Relaxed structures from a DFT study of the aqueous equilibrium [Y(NH2OH)(H2O)7]³⁺ ⇌ [Y(NH2O)(H2O)6]²⁺ + H2O + H⁺; ligand, in any protonation state: hydroxylamine

They can include metastable forms and fragments. Learned potentials proposed many of the starting structures.

A dissolved species (16 H, 1 N, 8 O and 1 Y atoms, charge +2, singlet), relaxed in B3LYP-D4 in a continuum of water:
26
pbc="F F F"
Y -0.046 -0.172 -0.058
N 0.879 2.503 1.463
O 0.308 2.101 0.262
H 1.06 1.616 2.025
H 1.764 3.007 1.305
O 1.751 0.314 -1.611
O -0.993 -1.607 -1.801
O -1.02 -2.191 0.996
O -1.184 1.236 -1.771
O 0.839 -0.023 1.946
O -2.249 0.404 0.788
O 1.526 -2.067 -0.244
H 0.25 3.13 1.985
H 1.977 -0.339 -2.291
H 1.719 1.171 -2.065
H -1.096 -1.276 -2.707
H -0.617 -2.497 -1.89
H -1.078 -2.148 1.964
H -1.902 -2.465 0.698
H -0.925 1.106 -2.697
H -0.959 2.16 -1.568
H 1.215 -0.728 2.487
H -2.471 1.349 0.8
H -2.483 0.068 1.667
H 1.279 -2.782 0.365
H 2.456 -1.871 -0.047

A dissolved species (14 H, 1 N, 7 O and 1 Y atoms, charge +2, singlet), relaxed in B3LYP-D4 in a continuum of water:
23
pbc="F F F"
Y 0.013 -0.138 0.072
N -0.906 2.885 -0.277
O -1.381 1.592 -0.452
H 0.047 2.805 0.185
H -1.541 3.435 0.32
O -2.139 -0.694 0.995
O 0.512 -1.143 2.205
O 0.067 -0.228 -2.316
O 2.278 -0.923 -0.278
O -0.171 -2.522 -0.476
O 1.124 1.615 0.721
H 2.425 -1.706 -0.832
H 2.016 1.701 1.079
H 1.387 -0.973 2.589
H 0.775 -0.713 -2.769
H -0.265 -3.14 0.267
H -2.456 -1.611 0.991
H -2.886 -0.146 0.705
H -0.816 3.377 -1.177
H -0.122 -1.013 2.929
H -0.855 -2.78 -1.114
H -0.055 0.596 -2.814
H 2.947 -0.276 -0.55

A dissolved species (16 H, 1 N, 8 O and 1 Y atoms, charge +2, singlet), relaxed in B3LYP-D4 in a continuum of water:
26
pbc="F F F"
Y -0.078 0.051 -0.208
N 1.122 -0.124 2.751
O 1.445 -0.207 1.368
H 1.712 0.604 3.167
H 1.413 -1.004 3.192
O 1.343 -1.802 -0.998
O -0.414 -0.148 -2.621
O -0.273 2.446 0.064
O 1.864 1.187 -1.211
O -1.258 -2.041 -0.012
O -1.236 0.351 1.872
O -2.396 0.616 -0.799
H 1.665 -1.793 -1.913
H 2.139 -1.858 -0.444
H -0.994 0.495 -3.06
H 0.336 -0.279 -3.222
H 0.553 2.953 0.028
H -0.758 2.774 0.837
H 2.686 1.034 -0.718
H 2.069 0.95 -2.129
H -0.716 -2.841 0.081
H -1.983 -2.13 0.626
H -1.941 -0.269 2.11
H -0.439 0.162 2.501
H -2.937 0.97 -0.076
H -2.924 -0.1 -1.186

A dissolved species (14 H, 1 N, 7 O and 1 Y atoms, charge +2, singlet), relaxed in B3LYP-D4 in a continuum of water:
23
pbc="F F F"
Y 0.084 0.097 -0.114
N -0.463 1.685 -1.788
O 0.78 1.005 -1.975
H -1.072 1.511 -2.593
H -0.296 2.694 -1.732
O -1.638 -1.189 -1.197
O 0.476 2.047 1.232
O 0.124 -1.422 1.784
O -2.014 0.759 0.941
O 1.029 -1.946 -1.084
O 2.444 0.177 0.503
H -2.55 -1.191 -0.868
H -1.428 -2.106 -1.437
H -0.228 2.368 1.817
H 1.309 2.143 1.719
H -0.491 -2.173 1.8
H 0.093 -1.041 2.676
H -2.729 1.074 0.366
H -2.424 0.102 1.527
H 1.53 -2.512 -0.475
H 1.621 -1.798 -1.84
H 3.052 0.311 -0.242
H 2.79 -0.596 0.978

A dissolved species with 12 outer waters (40 H, 1 N, 20 O and 1 Y atoms, charge +2, singlet), relaxed in B3LYP-D4 in a continuum of water:
62
pbc="F F F"
Y -0.216 -0.198 -0.334
N 0.476 2.591 1.212
O 0.422 2.116 -0.1
H 0.474 1.717 1.822
H 1.348 3.144 1.353
O 1.695 0.098 -1.744
O -0.907 -1.866 -1.988
O -1.502 -1.953 0.849
O -1.284 0.941 -2.215
O 0.483 0.073 1.802
O -2.238 0.806 0.494
O 1.384 -2.123 -0.061
H -0.345 3.177 1.421
H 1.828 -0.402 -2.584
H 2.12 0.974 -1.852
H -0.973 -1.5 -2.899
H -0.286 -2.618 -2.084
H -2.039 -1.586 1.598
H -2.127 -2.422 0.275
H -1.058 0.613 -3.112
H -1.261 1.921 -2.243
H -0.008 -0.38 2.501
H -2.442 1.774 0.479
H -2.542 0.463 1.363
H 1.047 -2.809 0.574
H 2.163 -1.743 0.399
O 1.9 -1.423 -4.018
H 2.7 -1.461 -4.564
H 1.822 -2.298 -3.564
O 2.895 -0.882 1.903
H 1.995 -0.411 1.91
H 3.572 -0.201 2.022
O 2.157 -2.86 3.658
H 2.512 -2.114 3.114
H 1.813 -2.444 4.462
O 0.369 -3.84 1.782
H -0.413 -3.257 1.708
H 0.898 -3.498 2.542
O -0.646 -0.556 -4.415
H -1.076 -0.758 -5.259
H 0.293 -0.847 -4.491
O 1.355 -3.504 -2.377
H 1.579 -3.106 -1.5
H 1.598 -4.44 -2.33
O -5.422 -1.365 3.295
H -5.498 -2.096 3.929
H -5.969 -0.657 3.673
O 2.614 2.72 -1.445
H 2.428 3.352 -2.156
H 1.748 2.596 -0.961
O -2.859 -0.62 2.766
H -2.396 -0.452 3.6
H -3.784 -0.879 3.008
O -1.058 3.639 -1.653
H -0.389 3.185 -1.064
H -0.592 4.356 -2.107
O -2.88 3.457 0.373
H -2.279 3.73 -0.36
H -2.606 3.986 1.138
O 3.095 3.805 1.128
H 3.143 3.569 0.176
H 3.169 4.771 1.152

A dissolved species with 12 outer waters (38 H, 1 N, 19 O and 1 Y atoms, charge +2, singlet), relaxed in B3LYP-D4 in a continuum of water:
59
pbc="F F F"
Y 0.163 0.355 0.238
N -0.335 2.068 -1.385
O 0.961 1.484 -1.533
H -0.855 1.934 -2.256
H -0.23 3.074 -1.227
O -1.333 -0.816 -1.239
O 0.267 2.425 1.495
O 0.211 -1.214 2.064
O -2.012 0.833 1.118
O 1.383 -1.542 -0.689
O 2.427 0.64 1.166
H -2.286 -0.567 -1.135
H -1.276 -1.798 -1.182
H -0.625 2.725 1.729
H 0.782 2.405 2.334
H -0.494 -1.915 2.01
H 0.16 -0.828 2.974
H -2.788 0.661 0.544
H -2.254 0.603 2.052
H 2.067 -1.862 -0.059
H 1.811 -1.493 -1.589
H 2.935 1.247 0.567
H 2.917 -0.202 1.242
O 2.805 -2.075 1.58
H 1.91 -1.987 1.979
H 3.219 -2.855 1.976
O -0.619 -3.413 -0.811
H 0.248 -2.941 -0.798
H -0.538 -4.134 -1.452
O -1.618 -3.163 1.735
H -2.514 -2.799 1.667
H -1.357 -3.379 0.809
O -3.785 0.286 -0.937
H -3.755 0.812 -1.78
H -4.603 -0.232 -0.963
O -2.508 0.235 3.704
H -1.605 0.215 4.096
H -2.979 0.935 4.18
O -1.313 -0.032 -3.953
H -1.239 -0.388 -3.041
H -0.42 0.336 -4.136
O 2.524 -1.455 -3.118
H 2.149 -0.659 -3.571
H 2.245 -2.211 -3.657
O 0.123 0.007 4.498
H 0.811 0.697 4.328
H 0.415 -0.485 5.28
O 1.92 1.821 3.578
H 2.601 2.353 4.015
H 2.354 1.364 2.82
O -3.358 1.651 -3.241
H -2.621 1.098 -3.606
H -4.053 1.63 -3.915
O 3.25 2.493 -0.599
H 3.941 2.294 -1.248
H 2.391 2.255 -1.045
O 1.342 0.824 -4.018
H 1.785 1.522 -4.524
H 1.253 1.163 -3.072

A dissolved species with 12 outer waters (42 H, 1 N, 21 O and 1 Y atoms, charge +2, singlet), relaxed in B3LYP-D4 in a continuum of water:
65
pbc="F F F"
Y -0.311 -0.404 -0.504
N 1.282 2.019 0.943
O 0.269 1.863 -0.003
H 1.679 1.038 1.094
H 2.01 2.659 0.599
O 1.569 -0.113 -2.086
O -1.596 -1.532 -2.377
O -1.56 -2.301 0.441
O -1.054 1.189 -2.476
O 1.579 -0.566 0.769
O -2.597 0.42 -0.107
O 0.648 -2.635 -1.155
H 0.886 2.387 1.827
H 1.251 -0.285 -2.999
H 2.021 0.769 -2.117
H -2.467 -1.116 -2.557
H -1.778 -2.448 -2.118
H -1.023 -3.026 0.835
H -2.263 -2.092 1.086
H -0.684 0.792 -3.29
H -0.671 2.092 -2.444
H 2.339 -0.743 0.196
H -3.182 0.376 -0.895
H -3.08 -0.013 0.629
H 0.597 -3.299 -0.436
H 1.599 -2.615 -1.412
O -0.789 -0.051 2.078
H -0.083 -0.55 2.518
H -0.749 0.861 2.473
O 4.387 -2.766 0.702
H 5.057 -2.134 1.005
H 3.66 -2.702 1.366
O 0.305 -4.119 1.179
H 0.306 -5.058 1.413
H 0.989 -3.67 1.74
O -1.578 3.045 5.55
H -1.687 2.25 6.095
H -0.955 3.597 6.05
O 0.087 -0.6 -4.342
H -0.538 -1.206 -3.888
H 0.138 -0.883 -5.267
O 0.412 3.507 -2.028
H 0.108 4.409 -1.849
H 0.368 3.01 -1.16
O -3.316 -0.974 2.16
H -2.453 -0.611 2.469
H -3.928 -0.95 2.911
O -0.701 2.485 2.992
H -1.016 2.691 3.903
H -1.351 2.87 2.363
O 2.145 -2.541 2.328
H 1.865 -1.711 1.805
H 2.19 -2.285 3.261
O 2.86 2.282 -2.184
H 3.364 2.394 -3.004
H 2.098 2.901 -2.256
O -3.627 0.327 -2.647
H -2.861 0.916 -2.822
H -4.367 0.646 -3.184
O -2.058 3.143 0.652
H -2.603 2.353 0.475
H -1.169 2.81 0.374
O 3.32 -2.319 -1.827
H 3.729 -2.378 -0.931
H 2.982 -1.404 -1.916
